Within LAK on r²SCAN geometries, an O atom (bonded to 2 Ga and 1 Zn at 1.85 to 1.96 Å) in a-InGaZnO4 at a low density of 5.53 g/cm³ (defect-free, melt-quenched sample 4) (remark: such values missed their lab check; a learned potential made the glass) is found to have a nuclear quadrupole coupling constant C_Q of ¹⁷O of 4.87 MHz.